DFT results

formula; symmetry; system; method; remark; θD from the mean sound velocity [K]; experiment
B3P2As; Cm; -; MACE-MPA-0 (machine-learned potential); -; 721.3; -
β-Y₂Si₂O₇; C2/m, #12; -; DFT-PBEsol; -; 544.5; -
LaGa₂; P6/mmm, #191; at the lattice parameters of YGa₂; DFT-PBEsol; doubtful; 363.4; -
CaCdSSe; Pmm2, #25; -; revPBE; -; 163.7; -
SnS₂; I4̄2d, #122; -; PET-OMAD-S+D3(BJ) (machine-learned potential); -; 209.1; -
Ti2Si3C5; R3m; -; DFT-PBE; -; 729.9; -
ScAlO₃; R3m, #160; -; DFT-PBEsol; -; 766.0; -
4H-Ag; P6₃/mmc, #194; -; DFT-r2SCAN; -; 218.3; Ag (phase not stated): Debye temperature = 227.3 K (from elastic constants, zero-temperature limit)
PtAgSn₂; P3̄m1, #164; -; DFT-PBE; -; 179.8; -
Ni; Fm-3m; -; DFT (LDA); -; 530.5; Debye temperature = 450 K (fcc)
ordered Ge₂.₅Si₀.₅N₄; I4̄, #82; -; DFT-PBE; -; 662.0; -
Co; Fm-3m; -; PET-OMat-S (machine-learned potential); -; 491.0; Debye temperature = 410 K (cubic)
B2 FeRh; Pm3̄m, #221; -; DFT-PBE; -; 401.1; -
In₅AlPSb₅; Cm, #8; -; MACE-MPA-0 (machine-learned potential); -; 196.9; -
CsLi3S2; P-3m1; -; WC; -; 157.5; -
InSe; Pnnm, #58; -; DFT-PBEsol; -; 195.6; InSe (hexagonal): Debye temperature = 190 K